Simulation summary

optB86b-vdW on r²SCAN geometries predicts that chromium substituting for niobium (Cr_Nb) in NbB₂ (niobium diboride) (space group P6/mmm) (remark: not checked against measurements) has a defect formation energy of dissolved Cr, chemical potentials fixed by bulk Cr and bulk Nb of 1.41 eV.
PBEsol on rescaled r²SCAN geometries gives interstitial helium (Heᵢ) in AuAl₂ (gold dialuminide) (space group Fm-3m) (most stable site, He next to 8 Al and 6 Au, He taken from He gas) (remark: not checked against measurements) an energy of solution ΔE_sol (ZPE not included) of 0.94 eV and a zero-point-corrected dissolution energy (zero-point term from r²SCAN) of 1.03 eV.
PBEsol on r²SCAN geometries gives molybdenum substituting for silicon (Mo_Si) in Pd₂Si (dipalladium silicide) (space group P-62m) (the lowest of the inequivalent sites, rich limits set by the pure elements or spontaneous vacancies, ignoring other compounds) (remark: not checked against measurements) a defect formation energy of dissolved Mo, Pd-rich chemical potentials, bulk Mo reference of 1.44 eV and a defect formation energy of dissolved Mo, Si-rich chemical potentials, bulk Mo reference of 3.73 eV.
DD-PBE0 on r²SCAN geometries gives one Ag interstitial in organosilicate glass (SiCOH) with one CH3 per Si (charge +2, Fermi level at mid-gap, mean over cells' lowest sites) (remark: not checked against measurements; the glass is a bond-switching model; this method may prefer other sites) a dissolution energy with respect to a free Ag atom of 3.68 eV.
PBEsol on r²SCAN geometries predicts that tin substituting for carbon (Sn_C) in W₂C (tungsten hemicarbide) (space group P-31m) (the lowest of the inequivalent sites, rich limits set by the pure elements or spontaneous vacancies, ignoring other compounds) (remark: not checked against measurements) has a defect formation energy of dissolved Sn, W-rich chemical potentials, bulk Sn reference of 7.28 eV and a defect formation energy of dissolved Sn, C-rich chemical potentials, bulk Sn reference of 7.49 eV.
PBEsol on r²SCAN geometries predicts that Zr_i in amorphous TiSi (relaxed from the largest voids, mean over sites) (remark: not checked against measurements; a learned potential made the glass) has a dissolution energy relative to bulk Zr of -0.42 eV.
PBEsol on rescaled r²SCAN geometries gives Cl bound to the P vacancy in MoP (molybdenum monophosphide) (space group P-6m2) (Cl next to 6 Mo and 2 P, including the vacancy's formation, Cl taken from HCl with release of H2, removed P referred to the pure element) (remark: not checked against measurements) an energy of solution ΔE_sol (ZPE not included) of 3.99 eV and a zero-point-corrected dissolution energy (zero-point term from r²SCAN) of 4.00 eV.
r²SCAN+rVV10 on rescaled r²SCAN geometries predicts that O trapped at a vacancy of N in Nb4N3 (space group I4/mmm) (the lowest of the inequivalent N sites, O next to 6 Nb, including the vacancy's formation, O taken from H2O with release of H2, removed N referred to the pure element) (remark: not checked against measurements) has an energy of solution ΔE_sol (ZPE not included) of 1.20 eV and a zero-point-corrected dissolution energy (zero-point term from r²SCAN) of 0.97 eV.
RPBE on rescaled r²SCAN geometries predicts that interstitial sulfur (Sᵢ) in TiC (titanium(IV) carbide) (space group Fm-3m) (most stable site, S taken from S2 gas) (remark: not checked against measurements; the lowest interstitial has a host atom off its site, which may take a high barrier to reach; in the undisturbed crystal it would dissolve less, bind to vacancies much more strongly and perhaps move faster) has an energy of solution ΔE_sol (ZPE not included) of 2.56 eV and a zero-point-corrected dissolution energy (zero-point term from r²SCAN) of 2.61 eV.
PBEsol on r²SCAN geometries predicts that calcium substituting for molybdenum (Ca_Mo) in MoSi₂ (moly disilicide) (space group I4/mmm) (remark: not checked against measurements; may not be converged with the cell's size) has a defect formation energy of dissolved Ca, chemical potentials fixed by bulk Ca and bulk Mo of 4.36 eV.
optB86b-vdW on r²SCAN geometries predicts that interstitial Li in MoC (space group P-6m2) (remark: not checked against measurements) has a dissolution energy of Li, referenced to bulk Li of 2.37 eV.
PBE0-D3(BJ) on r²SCAN+rVV10 geometries predicts that one triplet O2 molecule in amorphous Sc2O3 (at one cell's lowest site, centred 2.32 Å from the nearest atom of the undisturbed glass, closest contact O to Sc 2.38 Å) (remark: not checked against measurements; a learned potential made the glass; the search can miss sites where the gas takes an electron or reacts; the gas is partly an ion, which semilocal DFT favours; some of the gas's spin passes to the glass) has an E(host + dissolved gas) − E(host) − E(free gas) of 1.11 eV.